Simulation summary

Q: What does DFT (r2SCAN) give for NaInP2O7 in P21/c?
A: The In quadrupolar coupling magnitude is 13.2 MHz and the highest nuclear quadrupole resonance frequency of indium is 2.09 MHz.

Q: What does r2SCAN+rVV10 give for K2CaSn2S4 in C2/m?
A: The Ca quadrupolar coupling magnitude is 0.972 MHz, the highest nuclear quadrupole resonance frequency of calcium is 0.208 MHz, the zz component of the Sn electric-field-gradient tensor in its principal axis system is -17.8 ×10²¹ V/m² and the electric field gradient asymmetry η at the tin nucleus is 0.22.